amorphous In-Ga-Zn oxide (In:Ga:Zn = 2:1:2), O atom (neighbours Ga at 1.85 Å (which has 3 O), Ga at 1.88 Å (5 O), Zn at 2.11 Å (4 O), Zn at 2.14 Å (5 O); 3.43 Å from the defect) at an O vacancy (charge +1; the missing O was bonded to 1 In, 1 Ga and 1 Zn; nearest metals Ga at 1.9 Å, Zn at 2.1 Å, Zn at 2.6 Å, In at 3.0 Å and Ga at 3.7 Å); LAK on r2SCAN geometries (remark: a learned potential made the glass; this form is never the stable one in HSE06); net s spin on the atom (in its PAW sphere): 0.004 electrons; net p spin on the atom (in its PAW sphere): 0.058 electrons
amorphous organosilica (SiCOH) with a quarter of its siloxane linkages replaced by Si-CH2-Si (represented by Si32C16O48H32), reaction Si-O + H2 → Si-H + H-O of one molecule with one Si-O bond, one bond selected for low ETS, r = 1.63 Å, θ(Si–O–Si) = 138°, nearest neighbors of attacked Si: 3 O and 1 C, of leaving O: 2 Si; PBE0-D3(BJ) on r2SCAN+rVV10 geometries (remark: the glass is a bond-switching model); calculated gap of the cell at Γ (before the molecule comes): 7.13 eV; calculated gap of the cell at Γ (with the molecule beside it, before it reacts): 7.22 eV; calculated gap of the cell at Γ (at the transition state): 7.00 eV; calculated gap of the cell at Γ (in the product): 7.17 eV
MoOCl4* on the Si-terminated hexagonal MoSi2(10-11) surface; rev-vdW-DF2; Mo-O bond length within the adsorbate: 2.05 Å
second transition state in the aqueous cleavage of the Si-N bond of Si(NH2)3-NHSiH3 (a cluster model of silicon nitride) by HF with acetic acid, 3 further explicit waters, etchant at 1 mol/L, its parts already together, associative path; at this point: H transfer; B3LYP-D4/C-PCM; Si-N distance (bond to the leaving group): 1.819 Å; magnitude of the imaginary frequency: 1025 cm-1
MgO [Fm-3m, no. 225], oxygen–magnesium divacancy (Va_O–Va_Mg), charge -2, atom: Mg with 5 O at 2.13 Å, 2.1 Å from the defect; DFT-r2SCAN (remark: leaves out electrons in basins with no nucleus); Bader charge of Mg (ground state): 1.61 e; change in the Bader charge of Mg (from the perfect crystal): -0.06 e
bare Ru(0001), reaction [C2H5O]* + Hf(NEtMe)4 → NEtMe* + [C2H5O]Hf(NEtMe)3 (Hf(NEtMe)4 = tetrakis(ethylmethylamido)hafnium) at a full inhibitor layer of ethanol (bound by EtOH → C2H5O* + ½ H2; 5.7 per nm²), 1.57 nm² cell; rev-vdW-DF2//r2SCAN+rVV10 (remark: not checked against measurements); reaction energy (from the separated reactants to the adsorbed products): -0.55 eV
a free-standing (111) film of 5 cation layers cut from monoclinic (P21/c) HfO2, with 3 HCl taken up on each face per 49 Å² cell; r2SCAN+rVV10 (remark: not checked against measurements; sensitive to the arrangement of H); spacing between cation layers 1 and 2 (counted from the face with the higher vacuum level): 2.826 Å; spacing between cation layers 2 and 3 (counted from the face with the higher vacuum level): 2.819 Å; spacing between cation layers 3 and 4 (counted from the face with the higher vacuum level): 2.809 Å; spacing between cation layers 4 and 5 (counted from the face with the higher vacuum level): 2.809 Å
OH-covered a-SiO2 with 4.1 OH nm⁻², reaction O-H* + O-SiPh(OMe)2* → (O)2SiPh(OMe)* + MeOH (later ligand exchange; following O-H* + SiPh(OMe)3 → O-SiPh(OMe)2* + MeOH; the grafted Si is bonded to one O of the surface), lateral cell area of 1.45 nm²; r2SCAN+rVV10 (remark: may be largely strain; one patch of a glass that a learned potential made); zero-point correction to the reaction energy (to the separated products): -0.07 eV
one Sn atom on free-standing monolayer 1T-PtSe2 with one Se vacancy in the upper face, where it lands from above; r2SCAN+rVV10; Bader charge of Sn: 0.80 e; Hirshfeld moment of Sn: 0.14 μB; net spin moment: 2 μB; shortest Sn-Pt distance: 2.74 Å
bilayer of WSSe (Se-W-S from the bottom) on WSSe (S-W-Se from the bottom) midway between AbA BcB and AbA CaC stacking, registry given bottom first, anions in caps; DFT (LDA) (remark: not checked against measurements); energy relative to AbA BcB stacking: 16.08 meV per unit cell; interlayer spacing between the facing atomic planes: 3.274 Å
gas-phase reaction SiH3(NSi2H6) + NH3 → SiH3(NH2) + disilazane, NSi2H6: disilylamido; ωB97M(2)//PBE0-D3(BJ) (remark: not checked against measurements); reaction enthalpy at 298 K: 15.4 kJ/mol
interstitial O in amorphous Ga-Zn oxide (Ga:Zn = 1:5), at a site where it rests at charge 0 as a peroxide ion, with O bonded to Zn at 2.01 Å, Zn at 2.05 Å, Zn at 2.08 Å, and O bonded to Zn at 2.00 Å, Zn at 2.14 Å; DFT-r2SCAN (remark: a learned potential made the glass; not checked against measurements, and a related check on crystals missed; a single hole may be bound too weakly; one site in one model; includes a lasting rearrangement of the glass; a lower form of another sort isn't counted); transition level below conduction band (-1/-2): 1.23 eV; transition level above valence band (-1/-2): 0.14 eV
elementary step MoO2I2* + H* → MoO2I* + HI* on Mo(110); harmonic transition-state theory on r2SCAN+rVV10//rev-vdW-DF2 (remark: the same calculation in rev-vdW-DF2 missed its lab check on barriers; no saddle, and the path may rise further); log10 of the forward rate constant in s⁻¹ (200 °C, per site at unit coverages): -11.7; log10 of the forward rate constant in s⁻¹ (300 °C, per site at unit coverages): -7.3; log10 of the forward rate constant in s⁻¹ (400 °C, per site at unit coverages): -4.2
surface dissociation step CH2NC* + * → CHNC* + H* on Co/Si-terminated CoSi(100); harmonic transition-state theory on rev-vdW-DF2 (remark: this method missed its lab check on barriers); log10 of the forward rate constant in s⁻¹ (200 °C): 9.1; log10 of the forward rate constant in s⁻¹ (300 °C): 9.8; log10 of the forward rate constant in s⁻¹ (400 °C): 10.2; log10 of the backward rate constant in s⁻¹ (300 °C, per site at unit coverages): 11.8
adsorbate-free Cu(111), Cl atom (bonded to B, and to Cu of the surface; one of 3 alike) of intact adsorbed BCl3, surface coverage 1.14 nm⁻²; r2SCAN ΔSCF on r2SCAN+rVV10 geometries (remark: not checked against measurements); core-level Cl 2p3/2 binding-energy shift (relative to Cl bonded to B in gaseous BCl3, after adding the adsorbate-free surface's work function): -2.88 eV; initial-state part of the Cl 2p3/2 shift (relative to Cl bonded to B in gaseous BCl3, after adding the adsorbate-free surface's work function): 0.13 eV; final-state (screening) part of the Cl 2p3/2 shift (relative to Cl bonded to B in gaseous BCl3, after adding the adsorbate-free surface's work function): -3.01 eV
the aqueous oxidation of the Ge-Ge bond of GeH3-GeH3 (a cluster model of germanium) by HO2⁻, 3 further explicit waters, etchant at 1 mol/L, one-step oxidation; ωB97M-V/SMD//B3LYP-D4 (remark: this method missed its lab check); Gibbs energy of the reactant complex relative to the separated reactants (25 °C): 17.7 kJ/mol; Gibbs energy of the product complex relative to the separated reactants (25 °C): -323.9 kJ/mol
gas-phase reaction [La(OH)3]2 → 2 La(OH)3; ωB97M-V//PBE0-D3(BJ) (remark: not checked against measurements); dissociation enthalpy at 298 K: 218.0 kJ/mol; Gibbs energy of reaction at 298 K and 1 bar: 166 kJ/mol; Gibbs energy of reaction at 500 K and 1 bar: 128 kJ/mol; Gibbs energy of reaction at 700 K and 1 bar: 90 kJ/mol
HCl adsorbed on bare monoclinic WO3(001), coverage 0.92 per nm², intact; ωB97M-V//r2SCAN+rVV10 (remark: not checked against measurements); adsorption energy (negative if bound): -0.53 eV
otherwise H-covered 4H-SiC(000-1) with bilayer steps, reaction SiHCl(g) → SiHCl* (addition to dangling bonds; the Si atom bridges the two sites) at an atom of a step's edge and a top atom bonded to it (bare Si and bare C), 2.62 nm² cell; rev-vdW-DF2//r2SCAN+rVV10 (remark: not checked against measurements; other bonds change too); reaction energy (from the separated reactants to the product): -2.97 eV
a-In–Ga–Zn–O with cation ratio In:Ga:Zn = 1:1:2, O atom (bonded to 1 In and 2 Ga at 1.86 to 2.10 Å), quenched structure 6, no defects; HSE06 on r2SCAN geometries (remark: such values missed their lab check; a learned potential made the glass); quadrupole coupling C_Q of ¹⁷O: 6.15 MHz
aluminum vacancy on the Al/Lu-terminated (111) surface of Cu3Au-type Al3Lu, ideal truncation of the bulk crystal; DFT-r2SCAN (remark: not checked against measurements; this ideal face wouldn't be stable in equilibrium); effective formation energy (against the bulk, stoichiometric crystal at 300 °C): 0.71 eV
ion-pair production in the gas phase (e + Zn(O2CH)2 → Zn(O2CH)⁺ + O2CH⁻ + e); ωB97M-V//ωB97X-D3(BJ) (remark: not checked against measurements); thermochemical threshold energy at 0 K: 9.30 eV
gas-phase reaction HfCl3Br → HfCl2Br + Cl; a collision-limit estimate on ωB97M(2)//PBE0-D3(BJ) (remark: not checked against measurements); log10 of an upper bound on the high-pressure rate constant in s⁻¹ (200 °C): -38.2; log10 of an upper bound on the high-pressure rate constant in s⁻¹ (300 °C): -28.5; log10 of an upper bound on the high-pressure rate constant in s⁻¹ (400 °C): -21.8
interstitial hydrogen in amorphous InGaZnO4 quenched at 3 K/ps, realization no. 4 of the 168-atom cell; DFT-r2SCAN (remark: a learned potential made the glass; not checked against measurements); mean energy over all O sites, relative to the most stable form found (charge +1): 0.82 eV; standard deviation of the energy over all O sites (charge +1): 0.39 eV